{"formula": "Mo (molybdenum)", "sg": "Im-3m, cubic", "case": "dissolved Al", "xc": "RPBE on r2SCAN geometries", "remark": "the same calculation in r2SCAN missed its lab check on differences between solutes", "activation energy for vacancy-mediated diffusion at equilibrium, referenced to the most stable site [eV]": 4.04}
{"formula": "Rh", "sg": "Fm-3m", "case": "dissolved Ti", "xc": "PBEsol on r2SCAN geometries", "remark": "the same calculation in r2SCAN missed its lab check on differences between solutes", "activation energy for vacancy-mediated diffusion at equilibrium, referenced to the most stable site [eV]": 4.21}
{"formula": "Re", "sg": "P63/mmc", "case": "dissolved Ag", "xc": "RPBE on r2SCAN geometries", "remark": "the same calculation in r2SCAN missed its lab check on differences between solutes", "activation energy for vacancy-mediated diffusion at equilibrium, referenced to the most stable site [eV]": 4.58}
{"formula": "Cu (copper)", "sg": "Fm-3m, cubic", "case": "dissolved Fe", "xc": "DFT-r2SCAN", "remark": "this method missed its lab check on differences between solutes", "activation energy for vacancy-mediated diffusion at equilibrium, referenced to the most stable site [eV]": 1.93}